Simulation summary

Crystal  Symmetry  Theory  Volume by a learned potential, on a structure that it relaxed and DFT didn't [Å³ per atom]  Formation energy by a learned potential, on a structure that it relaxed and DFT didn't [eV per atom]  Energy above rivals by a learned potential, on a structure that it relaxed and DFT didn't [meV per atom]
Ba3In3SnBi2  P-62m, #189  a learned potential, on a structure that the potential relaxed and DFT didn't  34.11  -0.668  61
TlBaInMoO6  F-43m, #216  a learned potential, on a structure that the potential relaxed and DFT didn't  13.55  -2.106  92
Ca2Zr6CN7  Fm-3m, #225  a learned potential, on a structure that the potential relaxed and DFT didn't  12.37  -1.642  59
K2NbWO4F2  P4/mmm, #123  a learned potential, on a structure that the potential relaxed and DFT didn't  13.17  -2.424  261
NaBi3S5  C2/c  a learned potential, on a structure that the potential relaxed and DFT didn't  25.75  -0.480  37
Ca2BC3O5N3  R3, #146  a learned potential, on a structure that the potential relaxed and DFT didn't  10.78  -1.757  82
Er3Hg2Bi  P-3m1, #164  a learned potential, on a structure that the potential relaxed and DFT didn't  25.07  -0.620  112
Ca2Sc4SiS5  C2/m  a learned potential, on a structure that the potential relaxed and DFT didn't  19.54  -1.904  104